Computed values

Compound  Symmetry  Case  Method  Remark  Result
aluminum- and titanium-doped Pca2_1 Hf₀.₅Zr₀.₅O₂ with the two dopants on 12.5% and 6.25% of the cation sites respectively and 3.12% of the O sites vacant for charge compensation  -  unstressed, one Hf₁₃Zr₁₃Al₄Ti₂O₆₂ special quasi-random structure, single-domain, long axis labelled 1, positive 3 along the polarization relative to the fluorite parent phase  PBEsol  not checked against measurements; a more distorted form of the stress-free polar phase is lower  e33 -2.08 C m⁻²; e31 -1.93 C m⁻²; e32 -1.08 C m⁻²; e15 -0.42 C m⁻²; e24 0.35 C m⁻²
α-quartz SiO2  P3221  interstitial N, charge -2, spin 1/2, about C1 symmetry, nucleus: N with 2 Si at 1.73 to 1.76 Å, part of the defect and with the most spin  DD-PBE0 on HSE06 geometries  this charge is never the stable one  ¹⁴N isotropic hyperfine coupling constant 21.8 MHz; ¹⁴N anisotropic hyperfine constant b (A∥ = a + 2b) 36.1 MHz; CQ(¹⁴N) 4.65 MHz; Voronoi spin population of the atom 0.753 electrons
gas-phase dissociation Ta(OEt)⁺ → Ta⁺ + OEt  -  -  ωB97M-V//ωB97X-D3(BJ)  not checked against measurements; a ground state's spin is unsure; an atom's spin-orbit lowering may be too small; a structure keeps a stray imaginary mode  0 K dissociation energy 5.36 eV
the reaction Al(CH3CH(CH2)CH3)2Cl* → Al(CH3CH(CH2)CH3)Cl* + CH3CH(CH2)CH3* on Al-terminated RuAl(100)  -  -  optB88-vdW//rev-vdW-DF2  this method puts whole depositions too far uphill  reaction energy with each species adsorbed separately 0.27 eV
gas-phase reaction In(OEt)3 + H2O → In(OH)(OEt)2 + EtOH  -  -  r²SCAN-D4//PBE0-D3(BJ)  not checked against measurements  heat of reaction at 298 K (ΔH, negative if exothermic) 2.4 kJ mol⁻¹
C₉₆H₅₄ model of a-C:H at 36 at% H  -  one triplet O2 molecule, at the limiting aperture of a single model cell, centered 1.8 Å from the closest atom of the undeformed glass, with a nearest contact of 1.86 Å from diffusant O to network H  r²SCAN+rVV10  not checked against measurements; the glass is a bond-switching model; the search can miss sites where the gas takes an electron or reacts; another electronic state may be lower; a lower path may be missing  permeation energy barrier ΔE_perm (top of the easiest pathway through the glass, with the free gas as zero) 0.81 eV; bottleneck energy of the easiest diffusion path through the glass, relative to the most stable site 1.19 eV; ZPE-corrected minus uncorrected permeation barrier 0.04 eV
the aqueous cleavage of the Y-O bond of YF2(H2O)-OY(OH)2(H2O) (a cluster model of Y2O3) by HCl  -  3 further explicit waters, etchant at 1 mol/L, its parts already together, a path on which the metal first binds the new group  ωB97M-V/SMD//B3LYP-D4  this method missed its lab check; in ωB97M-V/SMD it lies below a neighboring minimum, so is no barrier from that side; includes the metal's uptake of water; the metal may hold too few waters; forms with a further bridge, which can be much lower, were left out  Gibbs free energy of TS2 (Y–O bond cleavage) relative to the separated reactants at 25 °C -112.3 kJ mol⁻¹
gas-phase ion-pair formation e⁻ + Ta(O)Me2 → TaMe2⁺ + O⁻ + e⁻  -  -  r²SCAN-D4//ωB97X-D3(BJ)  not checked against measurements  0 K thermochemical limit for the reaction 13.43 eV